Simulation summary

At the mBEEF level, the (0 0 1) surface plane of Al (P4132) (6.9 Å film) shows a density of states within about 0.2 eV of the Fermi level of 0.431 states/eV per atom.
At the r²SCAN level, the (001) surface of MnP-type NiSi (Pnma) (5.5 Å film) shows a density of states within about 0.2 eV of the Fermi level of 0.562 states/eV per atom.
According to HSE03, Ta2MoSi2 (P4/mbm) has a density of states within about 0.2 eV of the Fermi level of 0.454 states/eV per atom.
According to GGA-PBEsol, the (100) surface of Pt5Ag6 (C2/m) (9.1 Å film) has a density of states within about 0.2 eV of the Fermi level of 0.793 states/eV per atom.